When Cd7Zn8SnSe8S8 in P1 is calculated with G0W0 with spin-orbit coupling, the theoretical energy band gap is 1.48 eV.

When Th2CN in P4/mmm (spin-restricted) is calculated with r2SCAN, the theoretical energy band gap is 0.00 eV.